{"compound": "SbAsTe₃", "space_group": "R3c", "method": "r2SCAN+rVV10", "formation enthalpy [eV atom⁻¹]": 0.03}
{"compound": "HgZnS₂", "space_group": "I4̄2d", "method": "r2SCAN", "formation enthalpy [eV atom⁻¹]": -0.59}
{"compound": "Ca2BN2(N3)", "space_group": "R-3m", "method": "HSE06", "formation enthalpy [eV atom⁻¹]": -0.71}
{"compound": "LiH5TeO6", "space_group": "P1", "method": "r2SCAN+rVV10", "formation enthalpy [eV atom⁻¹]": -1.24}
{"compound": "SrCu3O4", "space_group": "Cmmm", "method": "r2SCAN+rVV10", "formation enthalpy [eV atom⁻¹]": -1.36}
{"compound": "NaLiB₂O₄", "space_group": "P2₁/c", "method": "r2SCAN", "formation enthalpy [eV atom⁻¹]": -2.47}
{"compound": "RbVBr₃", "space_group": "P6₃/mmc", "method": "r2SCAN+U", "formation enthalpy [eV atom⁻¹]": -1.56}
{"compound": "Sc₂Al", "space_group": "P6̄2c", "method": "r2SCAN", "formation enthalpy [eV atom⁻¹]": -0.33}
{"compound": "Ta₂TcSe₆", "space_group": "Cm", "method": "r2SCAN+rVV10", "formation enthalpy [eV atom⁻¹]": -0.87}
{"compound": "cubic AlF₃", "system": "no spin", "method": "PBE", "formation enthalpy [eV atom⁻¹]": -3.52, "observed": "AlF3 (R-3c): formation enthalpy = -1504 kJ/mol (298 K)"}
{"compound": "WF3", "space_group": "Pnma", "method": "r2SCAN+U+rVV10", "formation enthalpy [eV atom⁻¹]": -2.49}
{"compound": "Na₂PdS₂", "space_group": "Cmc2₁", "method": "r2SCAN+rVV10", "formation enthalpy [eV atom⁻¹]": -0.99}
{"compound": "Nb₂FeB₂", "space_group": "P4/mbm", "system": "no spin", "method": "r2SCAN", "formation enthalpy [eV atom⁻¹]": -0.53}
{"compound": "Gd2NiCu", "space_group": "Amm2", "method": "r2SCAN", "formation enthalpy [eV atom⁻¹]": -0.24}
{"compound": "TaPt2Zn", "space_group": "P4/mmm", "method": "r2SCAN", "formation enthalpy [eV atom⁻¹]": -0.70}
{"compound": "Sr₂MnBi₂", "space_group": "P6̄m2", "method": "r2SCAN", "formation enthalpy [eV atom⁻¹]": -0.67}